Q: What does PBE+U give for K2MgNiF6 (P4/mmm)?
A: The enthalpy of formation is -3.12 eV atom⁻¹.

Task: estimate the MACE-MPA-0 (machine-learned potential) result for PbSi7C8 (P3m1) (-3% [0001] uniaxial strain).
Answer: total energy per atom referenced to zero strain 13.55 meV per atom and uniaxial stress (tension positive) -12.56 GPa